First-principles data

Formula & Space group & System & Functional & Remark & Result \\
\hline
reduced-density amorphous InGaZnO$_{4}$ (ρ = 5.24 g cm⁻³) & - & In atom (bonded to 6 O; 3.39 Å from the defect) at interstitial H (charge +1; as a hydroxyl; nearest metals Ga at 2.4 Å, Zn at 2.4 Å, In at 3.1 Å, Ga at 3.3 Å and Ga at 3.3 Å) & LAK on r2SCAN geometries & such values missed their lab check, which had only other elements; a learned potential made the glass & C_Q(¹¹⁵In) 184 MHz \\
atomic iodine adsorbed on Al-terminated RuAl(100) & - & - & RPBE//rev-vdW-DF2 & the same calculation in rev-vdW-DF2 missed its lab check & ΔE$_{ads}$ (negative for stable adsorption) -2.76 eV; energy of formation from HI(g) and H$_{2}$(g) -1.73 eV \\
CH$_{3}$C(CH$_{3}$)NC(CH$_{3}$)N(a) → CH$_{3}$C(CH$_{2}$)NC(CH$_{3}$)N(a) + H(a) on NiAl(110)-Al/Ni & - & - & rev-vdW-DF2 & not checked against measurements & ΔE$_{rxn}$ (species adsorbed separately) 0.08 eV \\
3C-SiC & F-43m & interstitial C, 3C polytype, charge +1, spin 1/2, about D2 symmetry & DD-PBE0 on HSE06 geometries & - & spin population summed over all C atoms 0.82 electrons; spin population summed over all Si atoms 0.17 electrons \\
w-AlN:Lu with Lu at 16.7% of cation sites & - & (0001) film at 0% biaxial strain, one quasi-random Al40Lu8N48 cell & DFT (PBEsol) & not checked against measurements & open-circuit longitudinal sound velocity along the c axis 7.92 km/s \\
reaction Al(N(CH3)2)(Cp)* → Al(Cp)* + N(CH3)2* on Al-terminated γ-TiAl(110) & - & - & harmonic transition-state theory on RPBE//rev-vdW-DF2 & - & base-10 logarithm of the forward reaction rate constant in s⁻¹ at 200 °C 4.8; base-10 logarithm of the forward reaction rate constant in s⁻¹ at 300 °C 6.3; base-10 logarithm of the forward reaction rate constant in s⁻¹ at 400 °C 7.4; log10(k$_{rev}$/s⁻¹) at 300 °C, per site at unit coverages 6.6 \\
iridium & No. 225 & in biaxial tension in (100), equal strains in the plane, free along its normal & r2SCAN meta-GGA & past the first instability in r2SCAN & strain energy E$_{s}$ at biaxial strain ε = 8% 298.6 meV atom⁻¹; strain energy E$_{s}$ at biaxial strain ε = 10% 432.3 meV atom⁻¹; strain energy E$_{s}$ at biaxial strain ε = 11.2% 513.0 meV atom⁻¹; strain energy E$_{s}$ at biaxial strain ε = 12% 572.6 meV atom⁻¹; strain energy E$_{s}$ at biaxial strain ε = 12.5% 607.0 meV atom⁻¹; strain energy E$_{s}$ at biaxial strain ε = 13% 640.2 meV atom⁻¹ \\
wurtzite GaN alloyed with Ca and Si at 12.5% and 12.5% of the cation sites, respectively & - & stress-free, one quasi-random Ga36Ca6Si6N48 cell & HSE06 hybrid DFT & the same calculation in r2SCAN+rVV10 missed its lab check & ε$_{∞}$ perpendicular to c 5.04; ε$_{∞}$,∥ 5.13 \\
α-cristobalite SiO$_{2}$(101) at a hydroxyl coverage of 4.9 nm⁻² (one OH per silanol Si) & - & reaction O-AlCl2* + OH → O-AlCl(OH)* + Cl (ligand's substitution by a radical; following O-H* + AlCl3 → O-AlCl2* + HCl; the grafted Al is bonded to one O and one OH of the surface), 1.63 nm² cell & rev-vdW-DF2//r2SCAN+rVV10 & not checked against measurements; an electron probably moves on adsorption; the surface has already gained unpaired spins & barrier height ΔE‡ referenced to the adsorbed reactant state 0.26 eV; maximum rise in energy from any state to a later one on the full reaction and desorption profile 0.66 eV \\
a single Sb adatom on Cu(111) & - & - & DFT (PBEsol) & not checked against measurements & E$_{ads}$ (vs. isolated atom, negative = bound) -3.503 eV \\
w-AlN:In with In at 8.33% of cation sites & - & (0001) film at -1% biaxial strain, one quasi-random Al44In4N48 cell, uniform polarization reversal through the layered hexagonal structure & r2SCAN meta-GGA & the same calculation in r2SCAN+rVV10 missed its lab check; real films switch at far lower fields & E$_{c}$ (intrinsic, max. path slope, forward) 43.7 MV/cm; E$_{c}$,int from the path's maximum slope, backward direction 43.8 MV/cm \\
polar orthorhombic (Pca21) HfO2 with Sr on 3.12% of the cation sites and compensating vacancies on 1.56% of the O sites & - & (001) film at +3% biaxial strain, one quasi-random Hf31SrO63 cell, uniform polarization reversal with oxygen crossing the cation planes, through Pbcm & DFT (PBEsol) & the same calculation in r2SCAN+rVV10 missed its lab check; real films switch at far lower fields & E$_{c}$ (intrinsic, max. path slope, forward) 16.9 MV/cm; E$_{c}$,int from the path's maximum slope, backward direction 16.8 MV/cm \\
aqueous cleavage of the Si-O bond of Si(CH3)-O at a corner of the cage Si4O6, whose other corners bear H (a cluster model of a low-k organosilicate) by acid hydrolysis with H3O⁺ & - & 3 further explicit waters, etchant at 1 mol/L, direct path with no adduct & ωB97M-V/C-PCM//B3LYP-D4 & this method missed its lab check; probably too high, as the hydronium must stay beside the bond & relative Gibbs energy of the pre-reactive complex (25 °C, separated reactants as zero) 36.1 kJ/mol; free energy of activation (ΔG‡) measured from the separate reactants for replacing one Si-O bond by a new Si-O bond with 2 hydrogen transfers at 25 °C 79.7 kJ/mol; G$_{rel}$ of the product complex (25 °C, reference: infinitely separated reactants) -12.4 kJ/mol \\
amorphous oxide with a metal composition of In:Ga:Zn = 10:1:1 & - & In atom (bonded to 6 O; 3.84 Å from the defect) at an O vacancy holding one H (charge -1; as H on metal; the missing O was bonded to 3 In; nearest metals Ga at 1.6 Å, In at 2.1 Å, In at 2.1 Å, In at 2.2 Å and In at 3.9 Å) & r2SCAN meta-GGA & not checked against measurements; a learned potential made the glass; it may ionize in a larger cell; metals trap two of the electrons, and in HSE06 such forms are almost never as stable as charge +1; without the cell's charged background, about 0.2 eV higher per unit of positive charge; with the core hole its sign may differ & In 1s binding energy shift in the initial-state approximation, relative to the In mean in the pristine film -0.04 eV; defect-induced initial-state shift in the In 1s binding energy of the same atom -0.06 eV \\
amorphous SiOₓ with x = 1.5 (modelled as Si44O66) & - & reaction Si-O + H2O → Si-OH + H-O of one molecule with one Si-O bond, at one 1.6 Å bond picked as typical, with the attacked Si bonded to 4 O, and the leaving O to 2 Si at an angle of 156° to the bond & r2SCAN+rVV10 & this method missed its lab check on reaction energies; the glass is a bond-switching model; the attacked bond doesn't fully break & reaction energy ΔE referenced to the isolated molecule and the bare glass, negative if favorable 0.35 eV \\
transition state for the insertion reaction Ti(CH$_{3}$)Cl$_{3}$ + SiH$_{2}$ → Ti(SiH$_{2}$CH$_{3}$)Cl$_{3}$ in the gas phase & - & singlet path & ωB97X-D3(BJ) & - & imaginary frequency magnitude 60 cm^-1; sum of Hirshfeld atomic charges Σq over the fragment from reactant 1 0.07 e \\
the reaction MoCp(CO)2(NO)* → Mo(cyclo[CCHCHCHCH])(CO)2(NO)* + H* on Mo(110) & - & - & harmonic transition-state theory on r2SCAN+rVV10//rev-vdW-DF2 & the same calculation in rev-vdW-DF2 missed its lab check on barriers; it probably has a faster way to split & base-10 logarithm of the forward reaction rate constant in s⁻¹ at 200 °C -7.8; base-10 logarithm of the forward reaction rate constant in s⁻¹ at 300 °C -4.2; base-10 logarithm of the forward reaction rate constant in s⁻¹ at 400 °C -1.7; log10 of the reactive sticking coefficient at 300 °C 0.0 \\
gas-phase ion-pair formation e⁻ + Ni(CO)3(PMe3) → Ni(CO)3⁻ + PMe3⁺ + e⁻ & - & - & PBE0-D3(BJ)//ωB97X-D3(BJ) & not checked against measurements; the double hybrid and the other functionals disagree & thermochemical reaction threshold ΔE(0 K) 7.83 eV \\
zinc-blende InP & F-43m & vacancy of P, net spin 1 μB at charge +2 and 0 μB at charge +1 & DD-r2SCAN & one charge is never the lowest (negative U) & (2+/+) thermodynamic transition level above the valence band edge 0.10 eV; (2+/+) thermodynamic transition level below the conduction band edge 1.38 eV \\
bare W(110) slab & - & reaction Hf(MeCp)2Me(OMe) → C14H19HfO* + H* (by C-H scission; Hf(MeCp)2Me(OMe) = methoxo(methyl)bis(methylcyclopentadienyl)hafnium) at a full inhibitor layer of butylphosphonic acid (bound by BuPO3H2 → PC4H10O3* + ½ H2; 5.4 per nm²), 1.48 nm² cell & rev-vdW-DF2//r2SCAN+rVV10 & not checked against measurements; from a constrained structure, not a true saddle; the inhibitors move aside, over an unknown barrier & apparent activation energy relative to the separated reactants 7.92 eV; transition-state energy relative to the adsorbed state 8.47 eV; transition-state energy difference between the inhibited and uninhibited surfaces (inhibited − uninhibited, each at its best site) 10.32 eV \\
interstitial Zn atom in phosphosilicate glass with P/Si ratio 1/8 & - & charge +2, mean over cells' lowest sites & r2SCAN meta-GGA & the glass is a bond-switching model & q$_{Bader}$(Zn) 1.43 e; total spin moment M$_{tot}$ 0 μ_B \\
aqueous conversion of [Cu(OH)2(H2O)3] (square pyramidal, doublet) to [Cu(OH)2(H2O)] (T-shaped, doublet) & - & balanced by liquid water & PBE0-D3(BJ)/SMD//B3LYP-D4 with no outer waters & not checked against measurements & standard Gibbs energy change at 25 °C 7.7 kJ/mol \\
one Mo atom on free-standing monolayer 1H-MoTe2 with two Te vacancies, one in each face and as close as they can be & - & - & HSE06+rVV10 on r2SCAN+rVV10 geometries & the same calculation in r2SCAN+rVV10 missed its lab check; the top is a crossing of two electronic states & ΔE$_{TS}$ for atom permeation, referenced to the gas-phase atom -3.70 eV; energy of the penetration transition state referenced to the adatom on the pristine sheet -2.53 eV \\
beta-silicon nitride & - & interstitial Au atom, charge 0, spin 1/2, about C3h symmetry, nucleus: Si with 4 N at 1.73 Å, 6.06 Å from the atom with the most spin, mean of 6 alike & DD-PBE0 on HSE06 geometries & the isotropic part lacks core polarization & Si-29 contact hyperfine constant -0.97 MHz; ²⁹Si anisotropic HFCC A$_{aniso}$ (A∥ = A$_{iso}$ + 2A_aniso) -0.05 MHz \\
gas-phase dissociative electron attachment e⁻ + AlMe2(NEt2) → AlMe2 + NEt2⁻ & - & - & PBE0-D3(BJ)//ωB97X-D3(BJ) & not checked against measurements & thermochemical reaction threshold ΔE(0 K) 3.22 eV \\
gas-phase reaction Sc(OEt)3 + NH3 → Sc(NH2)(OEt)2 + EtOH & - & - & ωB97M(2)//PBE0-D3(BJ) & not checked against measurements & ΔH(298 K) of reaction 76.1 kJ/mol \\
an extra Ge atom in organosilicate glass (SiCOH) with two methyl groups to three Si & - & charge 0, mean over cells' lowest sites & r2SCAN meta-GGA & not checked against measurements; the glass is a bond-switching model & E$_{sol}$ (ref. bulk Ge) 1.90 eV; solution energy referenced to the isolated Ge atom -1.98 eV \\
diamond cubic silicon & - & interstitial Fe atom complexed with substitutional Ga, charge +1, spin 2, about Cs symmetry, nucleus: Si with 4 Si at 2.36 to 2.40 Å and 1 Fe at 2.89 Å, 2.89 Å from the atom with the most spin, mean of 2 alike & HSE06 hybrid DFT & - & atomic spin population (Voronoi partitioning) 0.004 electrons; s-projected spin magnetization within the atom's PAW sphere 0.002 electrons; site-projected net spin of p character (PAW sphere) 0.001 electrons; d-orbital spin population in the atom's PAW sphere 0.002 electrons \\
GaN in the flat-layer P6_3/mmc-type hexagonal structure (planarity imposed), 8.33% of cation sites occupied by Sc & - & clamped to the wurtzite phase's (0001) plane at -2% biaxial strain, one quasi-random Ga44Sc4N48 cell & HSE06 on r2SCAN+rVV10 geometries & not checked against measurements & film energy relative to the wurtzite-type film 613.3 meV per formula unit \\
amorphous oxide with a metal composition of In:Ga:Zn = 1:1:2 & - & O atom (bonded to 4 Zn; 3.34 Å from the defect) at an O vacancy (charge 0; the missing O was bonded to 2 In and 2 Zn; nearest metals Zn at 1.7 Å, In at 1.8 Å, In at 2.5 Å, Zn at 2.6 Å and Zn at 3.5 Å) & r2SCAN meta-GGA & not checked against measurements; a learned potential made the glass; with the core hole its sign may differ & O 1s binding energy shift in the initial-state approximation, relative to the O mean in the pristine film -0.06 eV; defect-induced initial-state shift in the O 1s binding energy of the same atom -0.15 eV \\
surface-bound NH$_{2}$ on the mixed Al/Ir-terminated (110) plane of IrAl & - & 1.02 nm² cell & rev-vdW-DF2 & the surface itself rearranges & work function Φ at 11.7 nm⁻² 2.77 eV; mean net charge per adsorbate from Bader analysis, coverage 11.7 per nm² -0.61 e; work function Φ at 13.7 nm⁻² 2.99 eV; mean net charge per adsorbate from Bader analysis, coverage 13.7 per nm² -0.65 e; work function Φ at 15.6 nm⁻² 3.06 eV; mean net charge per adsorbate from Bader analysis, coverage 15.6 per nm² -0.65 e \\
solid Ti(C14H16Ge) (C14H16Ge has SMILES [CH3][Ge]([CH3])([C]1=CC=CC=C[CH-]1)[c-]1cccc1) & - & molecular crystal, space group Pnma, 4 formula units per primitive cell & PBE0-D4//rev-vdW-DF2 & the same calculation in rev-vdW-DF2 missed its lab check on differences between like compounds & ΔE$_{sub}$ (static, no vibrations) 97.7 kJ/mol; estimated sublimation enthalpy ΔH$_{sub}$ at 298 K (static ΔE$_{sub}$ − 2RT) 92.8 kJ/mol; D4 vdW part of the vibrationless sublimation energy 101.7 kJ/mol \\